DFT results

Crystal; Case; Functional; Remark; Initial-state ΔBE(Zn 1s) vs. the Zn mean in the defect-free film [eV]; Defect-induced initial-state shift in the Zn 1s binding energy of the same atom [eV]
non-crystalline Ga-Zn oxide of metal composition Ga:Zn = 1:5; "Zn atom (bonded to 3 O; to 4 O without the defect; 2.73 Å from the defect) at an O vacancy holding one H (charge -1; as H on metal; the missing O was bonded to 1 Ga and 3 Zn; nearest metals Ga at 1.6 Å, Zn at 1.8 Å, Zn at 2.1 Å, Zn at 2.7 Å and Ga at 3.2 Å)"; r2SCAN meta-GGA; "not checked against measurements; a learned potential made the glass; metals trap two of the electrons, and in HSE06 such forms are almost never as stable as charge +1; without the cell's charged background, about 0.2 eV higher per unit of positive charge; with the core hole its sign may differ"; 0.67; 0.37
amorphous In-Ga-Zn-O (In:Ga:Zn = 3:1:1); "Zn atom (neighbours O at 1.90, 1.92 and 2.04 Å; H at 1.76 Å; nearest metal In at 3.03 Å; 1.71 Å from the defect) at an O vacancy holding one H (charge +1; as H on metal; the missing O was bonded to 2 In and 2 Zn; nearest metals Zn at 1.7 Å, Zn at 1.8 Å, In at 2.5 Å, In at 2.7 Å and Zn at 3.6 Å)"; r2SCAN meta-GGA; "not checked against measurements; a learned potential made the glass; without the cell's charged background, about 0.2 eV higher per unit of positive charge; with the core hole its sign may differ"; 0.92; 0.80
non-crystalline Ga-Zn oxide of metal composition Ga:Zn = 1:1; "Zn atom (bonded to 4 O; 2.40 Å from the defect) at an O vacancy holding two H (charge +2; as one H on metal and a hydroxyl; the missing O was bonded to 2 Ga and 1 Zn; nearest metals Ga at 1.7 Å, Ga at 1.9 Å, Zn at 2.3 Å, Zn at 2.7 Å and Ga at 3.4 Å)"; r2SCAN meta-GGA; "not checked against measurements; a learned potential made the glass; without the cell's charged background, about 0.2 eV higher per unit of positive charge; with the core hole its sign may differ"; 0.64; 0.21
non-crystalline In-Zn oxide of metal composition In:Zn = 1:3; "Zn atom (bonded to 4 O; to 5 O without the defect; 2.75 Å from the defect) at an O vacancy with one H 4.1 Å away (charge -1; as H on metal; the missing O was bonded to 1 In and 3 Zn; the metals nearest to the vacant site are In at 1.4 Å, Zn at 1.8 Å, Zn at 2.1 Å, Zn at 2.7 Å and Zn at 3.3 Å)"; r2SCAN meta-GGA; "not checked against measurements; a learned potential made the glass; it may ionize in a larger cell; metals trap two of the electrons, and in HSE06 such forms are almost never as stable as charge +1; without the cell's charged background, about 0.2 eV higher per unit of positive charge; with the core hole its sign may differ"; 0.14; 0.20
amorphous In-Zn oxide (In:Zn = 1:1); "Zn atom (bonded to 3 O; to 4 O without the defect; 1.70 Å from the defect) at an O vacancy holding one H (charge -1; as H on metal; the missing O was bonded to 1 In and 2 Zn; nearest metals Zn at 1.7 Å, In at 1.9 Å, Zn at 2.0 Å, Zn at 3.1 Å and Zn at 3.4 Å)"; r2SCAN meta-GGA; "not checked against measurements; a learned potential made the glass; it may ionize in a larger cell; metals trap two of the electrons, and in HSE06 such forms are almost never as stable as charge +1; without the cell's charged background, about 0.2 eV higher per unit of positive charge; with the core hole its sign may differ"; 0.35; 0.65
non-crystalline Ga-Zn oxide of metal composition Ga:Zn = 1:2; "Zn atom (bonded to 3 O and 1 H; to 4 O without the defect; 1.91 Å from the defect) at an O vacancy holding one H (charge +1; as H on metal; the missing O was bonded to 2 Ga and 1 Zn; nearest metals Ga at 2.1 Å, Zn at 2.3 Å, Ga at 2.4 Å, Ga at 3.0 Å and Zn at 3.2 Å)"; r2SCAN meta-GGA; "not checked against measurements; a learned potential made the glass; includes a lasting rearrangement of the glass; without the cell's charged background, about 0.2 eV higher per unit of positive charge; with the core hole its sign may differ"; 0.71; 0.51
non-crystalline Ga-Zn oxide of metal composition Ga:Zn = 2:1; "Zn atom (bonded to 4 O; to 5 O without the defect; 2.34 Å from the defect) at an O vacancy (charge 0; the missing O was bonded to 2 Ga and 1 Zn; nearest metals Ga at 1.4 Å, Ga at 1.7 Å, Zn at 2.3 Å, Ga at 3.1 Å and Ga at 3.1 Å)"; r2SCAN meta-GGA; "not checked against measurements; a learned potential made the glass; with the core hole its sign may differ"; -0.15; 0.52
non-crystalline In-Zn oxide of metal composition In:Zn = 1:2; "Zn atom (bonded to 4 O; 3.59 Å from the defect) at an O vacancy holding one H (charge +1; as H on metal; the missing O was bonded to 2 In and 2 Zn; nearest metals Zn at 1.9 Å, In at 2.0 Å, Zn at 2.3 Å, In at 2.4 Å and Zn at 3.3 Å)"; r2SCAN meta-GGA; "not checked against measurements; a learned potential made the glass; without the cell's charged background, about 0.2 eV higher per unit of positive charge; with the core hole its sign may differ"; -0.19; -0.09
non-crystalline In-Zn oxide of metal composition In:Zn = 2:1; "Zn atom (bonded to 5 O; 3.94 Å from the defect) at an O vacancy with one H 4.4 Å away (charge -1; as H on metal; the missing O was bonded to 2 In and 2 Zn; the metals nearest to the vacant site are In at 1.8 Å, In at 2.0 Å, Zn at 2.2 Å, Zn at 3.2 Å and In at 3.5 Å)"; r2SCAN meta-GGA; "not checked against measurements; a learned potential made the glass; the structure isn't a minimum in HSE06; it may ionize in a larger cell; metals trap two of the electrons, and in HSE06 such forms are almost never as stable as charge +1; without the cell's charged background, about 0.2 eV higher per unit of positive charge; with the core hole its sign may differ"; 0.24; 0.03